With perturbation theory (r2SCAN), we obtain for Lu₆WO₁₂ (space group R3̄, #148) (temperature: 900, bands: hse06, carriers: electrons, doping: 19) an electronic permittivity, as AMSET was given it of 4.4.
Calculations on Ba₃In₂O₆ (space group I4/mmm, #139) (temperature: 300) with hybrid DFT (HSE06) yield a lattice thermal conductivity in its best direction at 300 K by the Boltzmann equation in HSE06 of 2.12 W/(m K), a mean lattice thermal conductivity with one isotope of each element at 300 K by the Boltzmann equation in HSE06 of 1.91 W/(m K), a share of the heat-carrying phonons' scattering that is by four-phonon collisions at 300 K by the Boltzmann equation in HSE06 of 23.6 %, a free path beyond which half of the heat is carried at 300 K by the Boltzmann equation in HSE06 of 4.8 nm, a lattice thermal conductivity along a at 300 K by the Boltzmann equation in HSE06 of 2.12 W/(m K) and a lattice thermal conductivity along b at 300 K by the Boltzmann equation in HSE06 of 2.12 W/(m K).
With r2SCAN+DMFT at 600 K with a fixed double counting, paramagnetic, with an assumed rate for phonons, we obtain for MnOs (space group Pmma, #51) (remark: with mostly assumed scattering) a resistivity at 600 K by DMFT of 22.8 μΩ cm.
With DFT (r2SCAN), we obtain for Sr3Zn4Al2 (space group C2/m) a density of 4.27 g/cm³, an energy above competing phases of 19 meV/atom, a cohesive energy of 2.31 eV/atom and a states at Fermi level of 0.51 per eV per atom.
Calculations on WFeB (space group Pnma, #62) with r2SCAN+DMFT at 600 K with a fixed double counting, paramagnetic, with an assumed rate for phonons yield a resistivity at 600 K by DMFT of 86 μΩ cm.
Calculations on NaBi5Ta4O18 (space group Cm) with G0W0 with spin-orbit coupling yield a theoretical band gap of 4.29 eV.
With r2SCAN+U, we obtain for LiNiSbO4 (space group Imma) an energy of formation of -1.74 eV/atom.
With AMSET without the carriers' screening of phonons (r2SCAN's bands fitted to HSE06's, with spin-orbit coupling), we obtain for LaRhSe₃ (space group Pnma, #62) a mobility of electrons at 600 K by AMSET of 19 cm²/(V s), a peak power factor with electrons at 600 K by AMSET of 30.4 μW/(cm K²), a Seebeck coefficient with 10¹⁹ electrons per cm³ at 600 K by AMSET of -486 μV/K, a peak figure of merit with electrons at 600 K for an assumed lattice of 1.19, a mobility of electrons at 600 K by AMSET along the second-best axis of 15 cm²/(V s) and a rate at which polar phonons scatter electrons in the pure crystal at 600 K of 119.1 per ps.
With r2SCAN's bands fitted to HSE06's (with spin-orbit coupling), we obtain for BeCdSi₂As₄ (space group I4̄, #82) a band gap of the bands used, in HSE06 with spin-orbit coupling of 1.70 eV.
With DFT (r2SCAN), we obtain for Ti₂ZnIn (space group P4/mmm, #123) a density of 6.60 g/cm³, an energy above competing phases of 20 meV/atom, a cohesive energy of 3.57 eV/atom and a states at Fermi level of 0.34 per eV per atom.
Calculations on alpha-Cu3V2O8 (space group P-1) with r2SCAN+U yield a free path beyond which half of the heat is carried at 300 K by the Boltzmann equation in r2SCAN+U of 7.7 nm, a share of the heat-carrying phonons' scattering that is by four-phonon collisions at 300 K by the Boltzmann equation in r2SCAN+U of 22.3 % and a share of the lattice thermal conductivity in r2SCAN+U at 300 K that is left in grains of 50 nm of 76.6 %.
Calculations on CdAlSbTe (space group R3m, #160) with DFT (r2SCAN) yield a lattice thermal conductivity along a at 300 K by the Boltzmann equation in r2SCAN of 9.83 W/(m K), a lattice thermal conductivity along b at 300 K by the Boltzmann equation in r2SCAN of 9.83 W/(m K), a lattice thermal conductivity along c at 300 K by the Boltzmann equation in r2SCAN of 7.09 W/(m K), a free path beyond which half of the heat is carried at 300 K by the Boltzmann equation in r2SCAN of 63.0 nm, a mean lattice thermal conductivity with one isotope of each element at 300 K by the Boltzmann equation in r2SCAN of 9.11 W/(m K) and a share of the heat-carrying phonons' scattering that is by four-phonon collisions at 300 K by the Boltzmann equation in r2SCAN of 19.4 %.
Calculations on the (001) surface of Dy2CO (space group C2/c) with DFT (r2SCAN) yield a surface energy of 1.10 J/m2.
Calculations on Sc₂ZrC₂ (space group R3̄m, #166) with DFT (r2SCAN) yield a volume of 16.3 Å³/atom.
With DFT (r2SCAN), we obtain for CdIn2SnAs4 (space group I-42m) an energy of formation of -0.29 eV/atom.
Calculations on the MgVB₄ (0001) surface (space group P6/mmm, #191) with DFT (r2SCAN) yield a surface energy of 1.72 J/m2.